DFT results

| formula | space group | case | method | remark | result | experimental value |
|---|---|---|---|---|---|---|
| SnBiInTe4 | - | 2D form, +1.5% in-plane biaxial strain | PBE | - | mean nearest-neighbor separation 3.076 angstrom; separation of the outermost nuclei along the surface normal 10.80 angstrom; shortest bond length from In to its first coordination sphere 2.935 angstrom; longest In–X distance (X = first-shell neighbor) 3.248 angstrom | - |
| Ni3Pd3Sn2 | Pmm2 | constrained to the Ni3Cu3Sn2 lattice | r²SCAN | - | electronic density of states near the Fermi level (within about 0.2 eV) 0.451 states/eV per atom | - |
| PbSnBi2 | R3m | - | PBE+D3 | - | electronic density of states near the Fermi level (within about 0.2 eV) 0.333 states/eV per atom; mean Fermi velocity ⟨vF⟩ 3.439 10⁵ m/s | - |
| zinc-blende AlAs | F-43m | - | PBE+D3(BJ) | - | formation energy -0.44 eV/atom | formation enthalpy -120 kJ/mol |
| GeBiGa3Te7 | P3m1 | - | r²SCAN+rVV10 | - | formation energy -0.18 eV/atom | - |
| W4Se7Te | Cm | -0.8% [010] uniaxial strain | PBE+D3(BJ) | - | longest W–X distance (X = first-shell neighbor) 2.712 angstrom; mean transverse strain ε_trans 0.132 % | - |
| LuLaTe6 | - | 2D form | PBE | - | lattice parameter along the a axis 4.360 angstrom; mean nearest-neighbor separation 3.142 angstrom; separation of the outermost nuclei along the surface normal 9.328 angstrom; shortest bond length from Te to its first coordination sphere 3.083 angstrom; longest Te–X distance (X = first-shell neighbor) 3.414 angstrom | - |
| FePb3S4 | Cmmm | - | SevenNet-0 (machine-learned potential) | - | atomic volume 23.8 Å^3/atom | - |
| In4P3Cl3 | P-1 | biaxial ε∥ = +2%, (001) plane | PBE+D3(BJ) | - | lattice parameter along the a axis 4.229 angstrom; length of lattice vector b 6.938 angstrom; c lattice constant 8.619 angstrom; crystal density 4.335 g/cm3; mean nearest-neighbor separation 2.558 angstrom; shortest bond length from Cl to its first coordination sphere 2.641 angstrom | - |
| Cu2OF2 | C2/m | on the lattice of Sn2OF2 | LDA | - | largest single-site spin moment (m_max) 0.000 Bohr magnetons | - |
| SiGe | P63mc | biaxial ε∥ = -3%, (11-20) plane | Tersoff (force field) | - | wavenumber of the lowest-lying optical phonon at the Brillouin zone centre (negative if imaginary) 69.85 cm-1 | - |
| VCo3N | Pm-3m | biaxial ε∥ = +1.5%, (001) plane | PBE | - | electronic density of states near the Fermi level (within about 0.2 eV) 1.089 states/eV per atom; spin polarization near the Fermi level 37.38 %; largest single-site spin moment (m_max) 1.223 Bohr magnetons; strain energy Es 6.148 meV/atom; direction-averaged in-plane stress σip (positive for tension) 6.212 GPa | - |
| Li2CrSiO5 | Pmn21 | - | PBE+U | - | lattice parameter along the a axis 6.522 angstrom; length of lattice vector b 4.481 angstrom; c lattice constant 6.282 angstrom | - |
| IrRhPd2 | C2/m | -1% [001] uniaxial strain | MACE-MPA-0 (machine-learned potential) | - | atomic volume 14.6 Å^3/atom | - |
| Ta2O5 | Pbam | - | PBE | doubtful | hole eff. mass (directional harmonic avg.) 4.582 m₀ | - |
| Mg2CdZnO4 | P4/mmm | biaxial ε∥ = +1.5%, (001) plane | PBEsol | - | relative change in the (001) interplanar spacing -1.279 % | - |
| TiC | P63mc | - | PBE | - | electronic density of states near the Fermi level (within about 0.2 eV) 0.123 states/eV per atom | - |
| Mg3Al2N4 | C2/c | biaxial ε∥ = +3%, (100) plane | GLLB-SC | - | hole eff. mass (directional harmonic avg.) 0.772 m₀ | - |
| NbCoCu | Imma | +1.2% [001] uniaxial strain | PBEsol | - | electronic density of states near the Fermi level (within about 0.2 eV) 1.290 states/eV per atom; spin polarization near the Fermi level 3.29 %; largest single-site spin moment (m_max) 0.124 Bohr magnetons; strain energy Es 1.059 meV/atom; uniaxial stress σ (positive in tension) 2.233 GPa | - |
| Ti2Co12P7 | P-6 | - | PBEsol | - | atomic volume 10.9 Å^3/atom | - |
| D022 NbAl3 | I4/mmm | - | r²SCAN | - | computed energy gap 0.00 eV | NbAl3 (tI8 (Al3Ti type), I4/mmm): band gap 0 eV (a metal, no gap) |
| PdNiGeSi | Pm | - | MACE-MPA-0 (machine-learned potential) | - | bulk modulus B 132 GPa | - |
| Ba3SrCo4O12 | Pm | spins alternating (001) planes | PBEsol | - | magnetic moment per atom 0.00 μ_B/atom | - |
| VSnSe4 | P-3m1 | -0.75% [11-20] uniaxial strain | LDA | - | computed energy gap 0.00 eV | - |